Calculated properties

- Co(0001) (clean surface), N atom (bonded to 2 C) of intact adsorbed 1,2,4-triazole, at a coverage of 1.19/nm²: RPBE ΔSCF on r2SCAN+rVV10 geometries (remark: its lab check passed, but had no case like this; a charge-transfer final state, so the main line may lie higher) core-level N 1s binding energy (from the Fermi level, calibrated to one measured line) 399.05 eV
- otherwise uncovered Si0.5Ge0.5(001)-2×1, commensurate with the silicon lattice at −2.0% strain, reaction SnH2* → SnH* + H* (decomposition of an adsorbed fragment; the group's H moves to a surface Ge atom that is bonded to its site) bridging neighbouring atoms of two dimers in one row (Si and Si), 2.36 nm² slab cell: r2SCAN+rVV10 (remark: a state with two lone dangling bonds may have a lower, spin-polarized form; one random arrangement of the alloy) length of the new H-Ge bond in the product 1.54 Å
- the gas-phase ligand exchange MoI4 + Zn(C2H5)2 → Mo(C2H5)I3 + Zn(C2H5)I: transition-state theory with Eckart tunneling on r2SCAN-D4//ωB97X-D3(BJ) (remark: not checked against measurements; overstated, as the saddle lies below the reactants) log10 of the rate constant in cm³ molecule⁻¹ s⁻¹ (100 °C, high-pressure limit) -15.7, log10 of the rate constant in cm³ molecule⁻¹ s⁻¹ (200 °C, high-pressure limit) -15.7, log10 of the rate constant in cm³ molecule⁻¹ s⁻¹ (300 °C, high-pressure limit) -15.7, log10 of the rate constant in cm³ molecule⁻¹ s⁻¹ (400 °C, high-pressure limit) -15.7
- Al7 N8 Sc1 (space group Cm, #8), Cl interstitial defect, ordered alloy: DD-RSH-CAM (remark: a lower state may be missing; not converged with the cell's size; the guest may have taken a host atom's site; this method missed its lab check) transition level above valence band (+2/+1) 1.78 eV, transition level below conduction band (+2/+1) 4.23 eV
- monolayer In2SeTe2 in the α-In2Se3 structure with atomic sequence Se–In–Te–In–Te from bottom to top, relaxed from polar initial positions, fourfold metal on the lower side, sixfold on the upper: HSE06 on r2SCAN+rVV10 geometries (remark: not checked against measurements; another form is lower than the polar one) out-of-plane 2D polarization (positive upward) -7.5 pC/m, electrostatic potential step (vacuum above minus below) -0.847 V
- a free-standing (100) film of 6 cation layers cut from polar orthorhombic (Pca21) ZrO2, polar axis c, with 2 × (O replaced by 2 F) on each face per 26 Å² cell: HSE06 on r2SCAN+rVV10 geometries (remark: not checked against measurements; the bare film is only metastable) energy change from the bare film (per O replaced by 2 F, taking up HF and giving off H2O, negative if favorable) -1.991 eV, change in ionisation energy from the bare film (from the bulk band edge, mean of both faces) 1.70 eV
- Mg1 Se8 Zn7 (space group F-43m, #216), Ge at the Se position, ordered alloy, 16e site, CN = 4 (Zn), mean bond 2.47 Å: hybrid DFT (HSE06) (remark: a further charge may be stable) highest stable charge 4 e, lowest stable charge -2 e
- diffusion of the interstitial H along the coincidence interface of Si-terminated CoSi2(111) with Ru(0001), commensurate 7:13 supercell, rotated 5.2°, with Ru strained 2%/2%: DFT (PBEsol) (remark: the same calculation in r2SCAN missed its lab check; an idealized interface) migration barrier (along [-101]) 0.46 eV, migration barrier (along [1-21]) 0.46 eV, migration barrier in the easiest direction minus the bulk's 0.16 eV, migration barrier in the easiest direction minus the bulk's, plus the segregation energy -0.60 eV